Calculated properties

Crystal  Space group  Case  Functional  Remark  Static εr
Rb2Zn2OSe2  C2/m, No. 12  -  DFT-PBEsol  -  10.3
Rb2CaCl2I2  I4/mmm  at 3 GPa  DFT (r2SCAN)  -  5.7
BeAl2Se4  I-4, No. 82  -  DFT (r2SCAN)  -  8.0
Sc2S3  R-3, No. 148  0.5 GPa  DFT-PBEsol  -  20.8
hexagonal delafossite YCuO2  -  (0001)-plane biaxial strain: +1%  DFT (r2SCAN)  -  10.6
NaMg2InS4  I-42m  -  DFT-PBEsol  -  7.0
ordered SrGaAlTe0.5S3.5  Cm, No. 8  [100] axis strained uniaxially by -2.4%  DFT-PBEsol  -  9.9
Ir2SbAsSe2  P21  -2.25% uniaxial strain along [001]  DFT (r2SCAN)  -  19.8
Be6S5O  P31m, No. 157  (0001)-plane biaxial strain: -0.8%  PBEsol+D3(BJ)  -  7.7
InGa3AlP5  R3m  -  DFT-PBEsol  doubtful  12.6
Li4BaN2  I41/amd, No. 141  -  DFT-PBEsol  doubtful  15.1
Ba3Ca3Se5S  Cm, No. 8  -  DFT (r2SCAN)  -  12.2